compound & space group & system & method & shortest N-Si distance [Å] & shortest N-Mo distance [Å] & distance of N from the nearest ideal Mo site (a vacated one) [Å] \\
\hline
Mo3Si (molybdenum silicide) & Pm-3n, #223 & nitrogen trapped by the molybdenum vacancy, 1 Si and 3 Mo around the nitrogen atom & r²SCAN & 1.79 & 2.10 & 1.27 \\